Relaxed structures from a DFT study of the gas-phase protolysis In(CH3)(NH2)2 + NH3 → In(NH2)3 + CH4

They can include metastable forms and fragments. Learned potentials proposed many of the starting structures.

The reactants' complex (1 C, 10 H, 1 In and 3 N atoms, singlet), relaxed in ωB97X-D3(BJ):
15
pbc="F F F"
In 0.049 -0.345 0.265
C 0.528 0.767 2.035
H 1.437 1.37 1.886
H 0.707 0.092 2.887
H -0.295 1.445 2.308
N 1.471 -1.235 -0.953
H 1.22 -2.152 -1.303
H 2.397 -1.324 -0.554
N -1.84 -1.093 -0.139
H -2.478 -1.123 0.647
H -1.854 -2.017 -0.556
N -0.288 1.286 -1.411
H -0.194 2.285 -1.275
H -1.232 1.069 -1.718
H 0.373 0.973 -2.117
